DFT results

Compound & System & Method & Remark & Result \\
\hline
amorphous Ga-Sn oxide (Ga:Sn = 1:1) & - & r2SCAN meta-GGA & a learned potential made the glass; not checked against measurements & mean Bader partial charge of gallium 1.98 e; mean Bader partial charge of tin 2.56 e; mean Bader partial charge of oxygen -1.30 e \\
Sr-Hf codoped zincblende GaN with 16.7% and 16.7% of the cations replaced, respectively & fully relaxed, single Ga32Sr8Hf8N48 SQS & r²SCAN+rVV10 & - & mean Ga charge state from Bader partitioning, positive for electron loss 1.60 e; mean Hf charge state from Bader partitioning, positive for electron loss 2.29 e; mean Sr charge state from Bader partitioning, positive for electron loss 1.45 e; mean N charge state from Bader partitioning, positive for electron loss -1.69 e \\
planar-constrained hexagonal h-GaN with 16.7% of the cations replaced by Zn and 16.7% by Zr & εxx = εyy = -2% referred to the wurtzite phase's (0001) plane, one SQS realization, Ga32Zn8Zr8N48 & r²SCAN+rVV10 & - & mean Ga charge state from Bader partitioning, positive for electron loss 1.66 e; mean Zn charge state from Bader partitioning, positive for electron loss 1.08 e; mean Zr charge state from Bader partitioning, positive for electron loss 2.31 e; mean N charge state from Bader partitioning, positive for electron loss -1.68 e \\
Mg-Sn codoped zincblende GaN with 25% and 25% of the cations replaced, respectively & fully relaxed, single Ga24Mg12Sn12N48 SQS & r²SCAN+rVV10 & - & mean Ga charge state from Bader partitioning, positive for electron loss 1.63 e; mean Sn charge state from Bader partitioning, positive for electron loss 1.98 e; mean Mg charge state from Bader partitioning, positive for electron loss 1.69 e; mean N charge state from Bader partitioning, positive for electron loss -1.73 e \\